Within r²SCAN with HSE06 band edges, K substituting for Ba (K_Ba) in barium magnesium carbonate in R3̄ (in the growth that favours it most) (remark: further charges may be stable) is found to have an E_f(q = 0, EF = E_VBM) of 0.75 eV and an E_f(q = -1, EF = E_VBM) of 2.17 eV.